Relaxed structures from a DFT study of CO adsorbed on Al/Co-terminated CoAl(110) precovered with 5.5 AlCl per nm²

They can include metastable forms and reference structures, such as a clean host or a free molecule. Learned potentials proposed many of the starting structures, and made any amorphous part.

A slab (Al37CCl5Co32O), relaxed in rev-vdW-DF2 with the first 32 atoms held:
76
Lattice="9.8332 0 0 -3.2777 9.2708 0 0 0 22.5" pbc="T T F"
Al 0 0 6
Co 2.458 0 6
Al 4.917 0 6
Co 7.375 0 6
Co -0.819 2.318 6
Al 1.639 2.318 6
Co 4.097 2.318 6
Al 6.555 2.318 6
Al -1.639 4.635 6
Co 0.819 4.635 6
Al 3.278 4.635 6
Co 5.736 4.635 6
Co -2.458 6.953 6
Al 0 6.953 6
Co 2.458 6.953 6
Al 4.917 6.953 6
Co 0.819 1.159 8.007
Al 3.278 1.159 8.007
Co 5.736 1.159 8.007
Al 8.194 1.159 8.007
Al 0 3.477 8.007
Co 2.458 3.477 8.007
Al 4.917 3.477 8.007
Co 7.375 3.477 8.007
Co -0.819 5.794 8.007
Al 1.639 5.794 8.007
Co 4.097 5.794 8.007
Al 6.555 5.794 8.007
Al -1.639 8.112 8.007
Co 0.819 8.112 8.007
Al 3.278 8.112 8.007
Co 5.736 8.112 8.007
Co 2.454 0.023 9.986
Al 4.927 0.008 9.999
Al 9.826 0.002 10.024
Al 1.637 2.319 10.025
Co 4.071 2.333 10.013
Al 6.547 2.307 10.011
Co 9.012 2.315 10.042
Co 0.821 4.619 9.981
Al 3.284 4.634 10.021
Al 8.188 4.632 10.011
Al 0.005 6.96 9.97
Co 2.495 6.95 10.003
Co 7.347 6.956 9.994
Co 4.123 9.251 10.03
Co 5.73 4.638 10.051
Al 4.918 6.954 10.058
Co 5.731 1.149 11.929
Co -0.793 5.843 11.933
Al 1.615 5.807 11.918
Al -1.608 8.106 11.916
Co 0.812 8.088 11.942
Al 3.336 1.093 12.085
Co 0.852 1.154 12.08
Al 8.171 1.168 12.071
Al 4.91 3.431 12.058
Al -0.04 3.542 12.052
Co 2.416 3.488 12.083
Co 7.357 3.457 12.094
Al 6.628 5.787 12.055
Al 3.201 8.141 12.102
Co 4.103 5.769 12.172
Co 5.741 8.131 12.183
C 7.218 3.452 13.818
Al 0.015 6.969 13.853
Al 1.643 2.318 13.972
Al 3.046 4.73 14.008
Al 4.92 6.946 14.005
Al -3.029 9.175 14.009
O 7.118 3.476 14.978
Cl 1.42 5.924 15.395
Cl -1.403 7.982 15.398
Cl 0.114 1.557 15.644
Cl 3.191 3.076 15.638
Cl 4.929 6.94 16.142

A slab (Al37CCl5Co32O), relaxed in rev-vdW-DF2 with the first 32 atoms held:
76
Lattice="9.8332 0 0 -3.2777 9.2708 0 0 0 22.5" pbc="T T F"
Al 0 0 6
Co 2.458 0 6
Al 4.917 0 6
Co 7.375 0 6
Co -0.819 2.318 6
Al 1.639 2.318 6
Co 4.097 2.318 6
Al 6.555 2.318 6
Al -1.639 4.635 6
Co 0.819 4.635 6
Al 3.278 4.635 6
Co 5.736 4.635 6
Co -2.458 6.953 6
Al 0 6.953 6
Co 2.458 6.953 6
Al 4.917 6.953 6
Co 0.819 1.159 8.007
Al 3.278 1.159 8.007
Co 5.736 1.159 8.007
Al 8.194 1.159 8.007
Al 0 3.477 8.007
Co 2.458 3.477 8.007
Al 4.917 3.477 8.007
Co 7.375 3.477 8.007
Co -0.819 5.794 8.007
Al 1.639 5.794 8.007
Co 4.097 5.794 8.007
Al 6.555 5.794 8.007
Al -1.639 8.112 8.007
Co 0.819 8.112 8.007
Al 3.278 8.112 8.007
Co 5.736 8.112 8.007
Co 7.386 0 9.99
Al 1.632 2.324 10.018
Co 4.103 2.327 9.983
Al 6.57 2.311 10.016
Co 9.008 2.326 10.044
Al -1.639 4.636 10.017
Co 0.83 4.632 10.01
Al 3.288 4.63 10.012
Co 5.742 4.632 10.045
Co 2.449 6.941 9.996
Al 4.925 6.948 10.016
Al -0.009 6.967 10.004
Co 7.369 6.96 10.015
Co -0.835 9.266 10.008
Al 1.632 9.263 9.986
Al 9.822 0.009 10.054
Co 5.723 1.105 11.944
Al 3.298 1.153 11.935
Al 3.254 8.116 11.931
Al 4.957 3.409 12.05
Co -0.803 5.847 11.954
Al 1.631 5.797 12.005
Co 5.682 8.052 12.049
Al 8.205 1.11 12.14
Co 0.848 1.248 12.064
Al -0.006 3.531 12.08
Co 2.511 3.48 12.059
Co 7.385 3.459 12.105
Co 4.08 5.786 12.07
Al 6.599 5.792 12.088
Co 0.793 8.114 12.087
Al -1.726 8.18 12.082
C 7.418 3.391 13.834
Al 4.995 0.105 13.916
Al -0.134 6.86 13.886
Al 1.796 2.194 13.965
Al 3.292 4.646 13.967
Al 4.779 7.128 13.969
O 7.452 3.334 14.997
Cl 3.561 1.145 15.404
Cl 3.231 8.431 15.408
Cl 1.749 3.901 15.604
Cl 4.788 5.456 15.626
Cl -0.402 6.839 15.987

A slab (Al37Cl5Co32), relaxed in rev-vdW-DF2 with the first 32 atoms held:
74
Lattice="9.8332 0 0 -3.2777 9.2708 0 0 0 22.5" pbc="T T F"
Al 0 0 6
Co 2.458 0 6
Al 4.917 0 6
Co 7.375 0 6
Co -0.819 2.318 6
Al 1.639 2.318 6
Co 4.097 2.318 6
Al 6.555 2.318 6
Al -1.639 4.635 6
Co 0.819 4.635 6
Al 3.278 4.635 6
Co 5.736 4.635 6
Co -2.458 6.953 6
Al 0 6.953 6
Co 2.458 6.953 6
Al 4.917 6.953 6
Co 0.819 1.159 8.007
Al 3.278 1.159 8.007
Co 5.736 1.159 8.007
Al 8.194 1.159 8.007
Al 0 3.477 8.007
Co 2.458 3.477 8.007
Al 4.917 3.477 8.007
Co 7.375 3.477 8.007
Co -0.819 5.794 8.007
Al 1.639 5.794 8.007
Co 4.097 5.794 8.007
Al 6.555 5.794 8.007
Al -1.639 8.112 8.007
Co 0.819 8.112 8.007
Al 3.278 8.112 8.007
Co 5.736 8.112 8.007
Co 7.389 0.001 9.99
Co -0.803 2.311 10.024
Al 1.631 2.324 10.025
Co 4.103 2.329 9.985
Al 6.577 2.32 10.01
Co 0.83 4.629 10.012
Al 3.288 4.63 10.017
Co 5.72 4.646 10.022
Al 8.186 4.625 10.016
Co 2.446 6.942 9.992
Al 4.926 6.948 10.018
Al -0.012 6.962 10.013
Co 7.368 6.959 10.016
Co -0.833 9.265 10.004
Al 1.636 9.268 9.995
Al 9.821 0.011 10.061
Al 3.304 1.153 11.932
Al 3.254 8.118 11.927
Co 5.745 1.127 11.956
Co 7.386 3.45 11.951
Co -0.816 5.828 11.962
Al 1.629 5.796 12.004
Co 5.683 8.052 12.045
Co 0.847 1.249 12.076
Al 4.985 3.407 12.085
Al -0.033 3.535 12.122
Co 2.513 3.479 12.061
Co 4.078 5.79 12.072
Al 6.61 5.763 12.121
Co 0.794 8.113 12.091
Al -1.725 8.176 12.08
Al 8.192 1.129 12.196
Al 5.011 0.117 13.914
Al -0.145 6.842 13.887
Al 1.818 2.194 13.971
Al 3.303 4.645 13.968
Al 4.782 7.131 13.968
Cl 3.574 1.139 15.411
Cl 3.232 8.405 15.41
Cl 1.767 3.897 15.614
Cl 4.815 5.443 15.623
Cl -0.394 6.843 15.993
